Computed values

Mg4 Se1 Te3 in Pmn2_1, no. 31, temperature: 300 by r²SCAN => lattice thermal conductivity along the c axis at 300 K (BTE, r2SCAN) 9.90 W/mK
BaSn3O4 in P-62c by G0W0@r2SCAN => electron energy at the onset of rapid impact ionization from G0W0 5.86 eV, calculated G0W0 band gap used for the impact ionization rates 3.05 eV, onset of fast hole impact ionization (II) in one-shot GW 5.1 eV, G0W0 electron lifetime at 15 eV above the CBM 0.67 fs